According to r2SCAN, quasi-harmonic to first order, Mn1 Pd4 [#65] has a r2SCAN-calculated average linear thermal expansivity at T = 300 K of 12.82 ppm/K, a r²SCAN mean coefficient of linear thermal expansion (CLTE) between 300 and 1000 K of 13.3 ppm/K, an average Grüneisen parameter at 300 K (r2SCAN) of 2.30 and an isochoric temperature derivative of pressure at 300 K from r2SCAN of 6.26 MPa/K.